crystal	symmetry	theory	density ρ [g cm⁻³]
chromium vanadium fluoride Cr2VF6	P42/mnm	r2SCAN+U+rVV10	3.84